Computed values

| compound | symmetry | functional | volume [Å³ per atom] |
|---|---|---|---|
| InBO2 | #167 | r²SCAN | 16.2 |
| In7Al8IrO24 | P-3m1 | r2SCANh | 10.7 |
| Zr12Co15Al32 | P4/mmm | PBEsol | 14.5 |
| Sn2HfMg2Se8 | #4 | r2SCAN+rVV10 | 25.7 |